DFT results

Task: estimate the ωB97X-D3(BJ) result for the gas-phase abstraction SiCl(CH3)3 + H → Si(CH3)3 + HCl.
Answer: activation entropy at 298 K and 1 bar (from separated reactants, doublet path) -89.9 J/(mol K) and zero-point contribution to the activation enthalpy (from separated reactants, doublet path) 10.9 kJ/mol

Task: estimate the PBEsol on HSE06 geometries result for V_N-P_Si in β-Si3N4 in P63/m, hexagonal (charge -3, spin 1/2, on the N site with 3 Si at a mean 1.74 Å, about Cs symmetry, nucleus: Si with 3 N at 1.75 to 1.77 Å and 1 P at 2.16 Å, 2.16 Å from the atom with the most spin, mean of 2 alike) (remark: its atoms moved far from the named sites; the isotropic part lacks core polarization).
Answer: isotropic ²⁹Si hyperfine coupling a -2.65 MHz and axial ²⁹Si hyperfine coupling b (A∥ = a + 2b) -3.88 MHz